Q: What does r²SCAN give for the (001) surface plane of MnTiF6 (Fm-3m) (7.9 Å film)?
A: The surface energy γ is 0.3 J/m2.

Task: estimate the MACE-MPA-0 (machine-learned potential) result for Pt(Y)^{×} in YRhPt2 (P4/mmm) (32-atom cell, from the pure elements).
Answer: defect formation energy 3.7 eV

Q: What does HLE16 give for Ba2LaFeO6 (Fm-3m) (remark: not the ground state)?
A: The magnetic moment per atom is 0.3 μ_B/atom.

Task: estimate the MACE-MPA-0 (machine-learned potential) result for Sc(Sr) (site 1 of 2) in α-SrSiO3 (C2/c) (1 in 6).
Answer: ΔE_sub 1.1 eV

Q: What does HSE06 give for Sn(Bi) in SrBiNO5 (P1) (1 in 4)?
A: The a-axis length is 5.693 Å, the lattice parameter b is 5.839 Å, the lattice constant c is 7.860 Å, the average bond length at the dopant site (4 nearest neighbors) is 2.078 Å and the relative change in volume per atom is -0.238 %.

Q: What does r²SCAN give for TaW2B6 (R-3m)?
A: The density is 12.67 g cm⁻³, the mean NN distance is 1.947 Å, the a-axis length is 5.297 Å, the lattice constant c is 9.930 Å, the average nearest-neighbor distance around Ta (CN = 12) is 2.430 Å and the average nearest-neighbor distance around W (CN = 12) is 2.418 Å.

Q: What does GGA-PBEsol give for Rb2BaCd2Se3S (Cm)?
A: The ΔHf is -1.1 eV atom⁻¹.

Task: estimate the HSEsol result for the (10-10) surface plane of Pd6Sb2P (P-62m) (12.0 Å film) (remark: doubtful: it includes the strain energy of another functional's geometry).
Answer: surface energy γ 0.8 J/m2

Task: estimate the LDA result for the (101) surface plane of Rb2PdI6 (I4/m) (12.7 Å film) (remark: doubtful: it includes the strain energy of another functional's geometry).
Answer: surface energy γ 0.2 J/m2

Task: estimate the AM05 result for the (100) surface plane of La6ZnIn5 (Cmmm) (8.2 Å film).
Answer: E_vac − EF 2.8 eV

Task: estimate the HISS result for the (100) surface plane of La5NiTe2 (Pbam) (4.0 Å film).
Answer: density of states within about 0.2 eV of the Fermi energy 1.185 states/eV per atom

Q: What does HSE06 give for a (0001)-oriented slab of Nb4W3 (about 13 Å thick ({111} on the underlying cubic axes), with Cr for the outermost W)?
A: The calculated electronic band gap is 0.0 eV.